DFT results

crystal  space group  case  theory  remark  result
Ce2N2Se  No. 164  at 300 K  r2SCAN  -  phononic part of the thermal conductivity for heat flow along the crystallographic a axis 14 W m⁻¹ K⁻¹; lattice thermal conductivity along [010] 14 W m⁻¹ K⁻¹; phonon thermal conductivity parallel to c 9.1 W m⁻¹ K⁻¹
AgAlSiS4  I-4  -  r2SCAN  -  average on-site force constant of Ag 49 N/m; average on-site force constant of Al 201 N/m; average on-site force constant of Si 302 N/m; average on-site force constant of S 167 N/m
Nd4Na5Si4O16F  No. 82  -  r2SCAN  signs depend on the cell's orientation  piezoelectric matrix element e14 (stress-charge form) -0.04 C m⁻²; piezoelectric matrix element e15 (stress-charge form) -0.03 C m⁻²; piezoelectric matrix element e31 (stress-charge form) -0.03 C m⁻²; piezoelectric matrix element e36 (stress-charge form) -0.26 C m⁻²
niobium pentoxide  No. 11  hole-type charge carriers  HSE06 + SOC  -  S at carrier concentration 1e+18 cm⁻³ and T = 300 K 669 μV K⁻¹; S at carrier concentration 1e+19 cm⁻³ and T = 300 K 471 μV K⁻¹; S at carrier concentration 1e+20 cm⁻³ and T = 300 K 279 μV K⁻¹; S at carrier concentration 1e+21 cm⁻³ and T = 300 K 132 μV K⁻¹